formula & case & method & zero point energy (ZPE) [eV] \\
\hline
gaseous MnOF2⁻ & quintet, anion of: difluorooxomanganese & ωB97X-D3(BJ) & 0.137 \\